Simulation summary

At the r2SCAN ΔSCF level, a Ru atom (bonded to 9 Ru at 2.54 to 2.78 Å and 2 Al at 2.61 to 3.08 Å; in the electrode's outer plane) in a stack of Ru(0001)/amorphous Al2O3/Ru(0001) stack (remark: atoms' shifts narrowly missed their lab check; one small model of the interface; the stack has a lower, rebuilt form) shows a Ru 3d core-level shift relative to the free RuO4 molecule (solid BE from EF, molecular BE from E_vac) of -15.57 eV and a relative Ru 3d binding energy (mean line inside the electrode set to zero) of -0.43 eV.